{"compound": "CdCN2", "space_group": "R-3m", "system": "+1.5% uniaxial strain along [1-100], other dimensions held", "method": "DFT-PBEsol", "mean nearest-neighbour distance [angstrom]": 1.519, "shortest N–X distance (X in the first shell) [angstrom]": 1.237, "first-shell N bond distance (max.) [angstrom]": 1.237}
{"compound": "PbZrO3", "space_group": "R-3", "system": "on the lattice of CaZrO3", "method": "DFT-r2SCAN", "mean nearest-neighbour distance [angstrom]": 2.094, "mean Pb-site bond distance (CN = 6) [angstrom]": 2.486}
{"compound": "PtAlSi", "space_group": "F-43m", "system": "on the lattice of PtGaSi", "method": "DFT-r2SCAN", "mean nearest-neighbour distance [angstrom]": 2.532, "mean Al-site bond distance (CN = 4) [angstrom]": 2.532}
{"compound": "Ba4PoTe3", "space_group": "Pm-3m", "system": "+2.4% biaxial strain in the (001) plane, other dimensions held", "method": "DFT-r2SCAN", "mean nearest-neighbour distance [angstrom]": 3.549, "shortest Ba–X distance (X in the first shell) [angstrom]": 3.549, "first-shell Ba bond distance (max.) [angstrom]": 3.634}
{"compound": "Al3Ir5", "space_group": "Cmmm, #65", "system": "keeping the Pt5Al3 lattice", "method": "DFT-r2SCAN", "mean nearest-neighbour distance [angstrom]": 2.645, "avg. 1NN shell distance (Ir site) [angstrom]": 2.767}
{"compound": "Cu4GeS8SiZn2", "space_group": "Pm, #6", "system": "keeping the Cu4Cd2SiGeS8 lattice", "method": "DFT-HSE06", "mean nearest-neighbour distance [angstrom]": 2.268, "mean Zn-site bond distance (CN = 4) [angstrom]": 2.421}
{"compound": "AgGa2AsTe2", "space_group": "I-4m2", "system": "on the lattice of AgIn2AsTe2", "method": "DFT-r2SCAN", "mean nearest-neighbour distance [angstrom]": 2.711, "mean Ga-site bond distance (CN = 4) [angstrom]": 2.687}
{"compound": "BCaPd3", "space_group": "P4mm, #99", "system": "[001]–[110] shear strain: +4.5%", "method": "DFT-r2SCAN", "mean nearest-neighbour distance [angstrom]": 2.260, "shortest Ca–X distance (X in the first shell) [angstrom]": 2.864, "first-shell Ca bond distance (max.) [angstrom]": 3.384}
{"compound": "AgCNS", "space_group": "C2/c, #15", "system": "[010]–[100] shear strain: +3%", "method": "DFT-PBEsol", "mean nearest-neighbour distance [angstrom]": 1.524, "shortest Ag–X distance (X in the first shell) [angstrom]": 2.093, "first-shell Ag bond distance (max.) [angstrom]": 2.110}
{"compound": "AuPdRhZr", "space_group": "Pmmm, #47", "system": "+1.6% strain along [010], no Poisson relaxation", "method": "DFT-r2SCAN", "mean nearest-neighbour distance [angstrom]": 2.799, "shortest Zr–X distance (X in the first shell) [angstrom]": 2.799, "first-shell Zr bond distance (max.) [angstrom]": 2.941}
{"compound": "As2CuGa3Te2", "space_group": "P-4m2, #115", "system": "(110) in-plane biaxial strain of +1%, no out-of-plane cell relaxation", "method": "DFT-r2SCAN", "mean nearest-neighbour distance [angstrom]": 2.518, "shortest Cu–X distance (X in the first shell) [angstrom]": 2.558, "first-shell Cu bond distance (max.) [angstrom]": 2.558}
{"compound": "P2S3", "space_group": "P-1", "system": "on the lattice of As2S3", "method": "rVV10", "mean nearest-neighbour distance [angstrom]": 2.169, "mean P-site bond distance (CN = 3) [angstrom]": 2.184}
{"compound": "Cu3Mo", "space_group": "Pm-3m, #221", "system": "keeping the MoZn3 lattice", "method": "DFT-r2SCAN", "mean nearest-neighbour distance [angstrom]": 2.705, "mean Cu-site bond distance (CN = 12) [angstrom]": 2.705}
{"compound": "ordered BaS0.5Se0.5", "space_group": "R-3m, #166", "system": "keeping the Pb2SSe lattice", "method": "DFT-r2SCAN", "mean nearest-neighbour distance [angstrom]": 3.019, "mean Ba-site bond distance (CN = 6) [angstrom]": 3.038}
{"compound": "CaLa2Mg3", "space_group": "P4/mmm, #123", "system": "keeping the SrMg3La2 lattice", "method": "DFT-r2SCAN", "mean nearest-neighbour distance [angstrom]": 3.500, "mean Ca-site bond distance (CN = 14) [angstrom]": 3.762}
{"compound": "Ga3AsBi2", "space_group": "Cmc21", "system": "on the lattice of Ga3AsSb2", "method": "DFT-r2SCAN", "mean nearest-neighbour distance [angstrom]": 2.504, "mean Bi-site bond distance (CN = 4) [angstrom]": 2.667}